ZrSn2S4 (Pbam, No. 55), scheme: MBD-FI, parts: chains by HSE06+TS (on r²SCAN+rVV10's structures) => interchain binding energy (HSE06+TS) 318 meV/Å